tetragonal MoPtRh (#107), (110) face, 3.9 Å thick film by r2SCAN+SOC => WF 4.9 eV
Ir3Si, (101) thin film, thickness ~11 Å, Pt replacing the outermost Ir atoms by PBEsol => WF 5.3 eV
hexagonal CuInY (#189), (10-10) face, 19.3 Å thick film by HSE06 => WF 3.4 eV
tetragonal Ni5Ti3 (#123), (110) face, 8.7 Å thick film by PBEsol => WF 4.4 eV